Computed values

DFT-PBEsol run on ZrHfAl4C5 (space group R3m, no. 160) finished: DOS within ~0.4 eV of E_F = 0.167 states/eV per atom
DFT-PBE run on Sr2PtAgAs2 (space group P-6m2) (remark: doubtful: the average over energy may be far from the value at the Fermi level itself, and can even change the other way) finished: DOS within ~0.4 eV of E_F = 0.331 states/eV per atom
DFT-PBE run on NiCoFe2B4 (space group Pm, no. 6), Cu on the Fe site (site 1 of 2), 25% Cu substitution finished: DOS within ~0.4 eV of E_F = 0.450 states/eV per atom, cell spin magnetic moment = 0.000 μ_B, largest single-site spin moment (m_max) = 0.000 μ_B
RPBE run on Cu6SnGe (space group Pmm2) finished: DOS within ~0.4 eV of E_F = 0.266 states/eV per atom
DFT-PBE run on NbTaCN (space group P3, no. 143) finished: DOS within ~0.4 eV of E_F = 0.363 states/eV per atom
DFT-PBEsol run on WTi4C5 (space group R-3m) finished: DOS within ~0.4 eV of E_F = 0.255 states/eV per atom
DFT (LDA) run on MoSnSe4 (space group P-6m2, no. 187), In on the Sn site, 1 in every 4 substituted finished: DOS within ~0.4 eV of E_F = 0.302 states/eV per atom
DFT-PBEsol run on tungsten telluride, two-dimensional structure finished: DOS within ~0.4 eV of E_F = 0.223 states/eV per atom
DFT-r2SCAN run on TaBaO3 (space group Pm-3m, no. 221), neutral missing Ba atom, simulation box of 35 atoms finished: DOS within ~0.4 eV of E_F = 0.209 states/eV per atom
TPSS run on delta-MoN (space group P63mc), Sn substituting for Mo (site 2 of 2), 12.5% Sn finished: DOS within ~0.4 eV of E_F = 0.505 states/eV per atom
BLYP run on AlMg4Sb (space group R-3m, no. 166), neutral missing Mg atom (10-fold site), simulation box of 24 atoms (remark: doubtful) finished: DOS within ~0.4 eV of E_F = 0.254 states/eV per atom
DFT-r2SCAN run on dipalladium silicide (space group Fm-3m, no. 225), Ag on the Pd site, 1 in every 16 substituted (remark: doubtful: the average over energy may be far from the value at the Fermi level itself, and can even change the other way) finished: DOS within ~0.4 eV of E_F = 0.460 states/eV per atom